Computed values

fluorinated monoclinic HfO2(-111), with 18.3 F per nm², F atom (bonded to C; one of 3 alike) of intact adsorbed CF3COOH, coverage 0.76 per nm² | PBEsol ΔSCF on r2SCAN+rVV10 geometries (remark: not checked against measurements; the surface is metastable, as it has a lower form; a bond of the surface opens) | F 1s binding energy shift relative to F bonded to C in gas-phase CF3COOH -0.15 eV